* aqueous [Au(CH3N5)(OH)(H2O)2]²⁺, square planar, singlet, ligand bound by 1 ring N, protonated at ring N; ligand, in any protonation state: 5-aminotetrazolate: B3LYP-D4/C-PCM with 12 explicit outer waters dav(Au–N_ring) 2.007 Å, average Au–O(hydroxide) bond length 1.971 Å, Au–water bond distance (avg.) 2.015 Å, hydrogen-bond number NHB (donor: solute, acceptor: outer waters) 6, no. of H-bonds accepted from outer H₂O 1